With rev-vdW-DF2, we obtain for NbCl5 [C2/m, No. 12] (remark: has imaginary modes) a shortest Cl-Cl distance of 3.259 Å and a shortest Cl-Nb distance of 2.276 Å.

Calculations on an O atom (bonded to 1 In, 1 Ga and 2 Zn; to 1 Ga and 2 Zn without the defect; 3.91 Å from the defect) at interstitial H (charge -1; as H on metal; nearest metals Zn at 1.7 Å, Ga at 1.8 Å, Ga at 3.0 Å, Zn at 3.3 Å and Ga at 3.3 Å) in a-InGaZnO4 obtained at a quenching rate of 3 K ps⁻¹ with r2SCAN (remark: such values missed their lab check; a learned potential made the glass; usually not the lowest form at this charge; includes a lasting rearrangement of the glass) yield a quadrupole coupling C_Q of ¹⁷O of 2.93 MHz and a field-gradient asymmetry η of 0.12.